compound & system & functional & remark & result \\
\hline
gaseous Cr(CO)5(N2) & name: pentacarbonyl(dinitrogen)chromium & ωB97M-V//ωB97X-D3(BJ) & - & Cr 3d component of the MO emptied upon vertical ionization 70 %; O 2p component of the MO emptied upon vertical ionization 15 %; C 2p component of the MO emptied upon vertical ionization 9 %; N 2p component of the MO emptied upon vertical ionization 4 %; hole-orbital RMS radius (vertical ionisation) 1.7 angstrom \\
gaseous Cr(C6H6)(CO)2 & name: (benzene)dicarbonylchromium & ωB97M-V//ωB97X-D3(BJ) & a ground state's spin is unsure & Cr 3d component of the MO emptied upon vertical ionization 56 %; C 2p component of the MO emptied upon vertical ionization 38 %; O 2p component of the MO emptied upon vertical ionization 5 %; hole-orbital RMS radius (vertical ionisation) 1.8 angstrom \\